{"formula": "tetragonal La₂PdAgSb₄", "sg": "P4̄m2, tetragonal", "case": "gold atom occupying a palladium lattice site (Au_Pd), site fraction 1/4", "xc": "r2SCAN", "substitutional energy [eV]": 0.22}
{"formula": "Ta2TiNb12", "sg": "I4/m", "xc": "HSE06", "density of states N(E) averaged over approximately EF ± 0.4 eV [states/eV per atom]": 1.155, "mixing energy relative to TiNb₄ and TaNb₄ in the I4/m structure [meV/atom]": 0.171}
{"formula": "GdRhSi", "sg": "Pnma", "case": "(110) surface, 7.3 Å film", "xc": "HISS", "density of states N(E) averaged over approximately EF ± 0.2 eV [states/eV per atom]": 0.372, "spin polarization near the Fermi level [%]": 11.69, "largest local magnetic moment (spin contribution) [Bohr magnetons]": 7.291}
{"formula": "monoclinic In₂GaBAs₄", "sg": "Pm, monoclinic", "xc": "PBEsol", "calculated gap between the highest occupied and lowest unoccupied levels [eV]": 0.000}
{"formula": "La4SnSb2", "sg": "I-42d", "case": "Ge substituting for Sn, 1 in 4", "xc": "LDA", "density of states N(E) averaged over approximately EF ± 0.4 eV [states/eV per atom]": 0.833}
{"formula": "monoclinic RhCuSe₄", "sg": "P2/m, monoclinic", "case": "zinc atom occupying a copper lattice site (Zn_Cu), site fraction 1/4", "xc": "r2SCAN", "unit cell dimension a [Å]": 4.948, "lattice parameter b [Å]": 3.656, "cell parameter along the c axis [Å]": 6.901, "average distance from the dopant site to its 4 nearest neighbors [Å]": 2.497, "atomic volume change ΔΩ/Ω0 [%]": 0.541}
{"formula": "Ni2Al5", "sg": "C2/c", "xc": "HSE06", "calculated bandgap energy [eV]": 0.00}
{"formula": "tetragonal RhPt₃(100) surface", "sg": "I4/mmm, tetragonal", "case": "3.9 Å thick", "xc": "r2SCAN", "nearest-neighbor distance averaged over all atoms [Å]": 2.643, "geometric slab thickness excluding atomic radii [Å]": 1.886, "shortest interatomic contact [Å]": 2.635}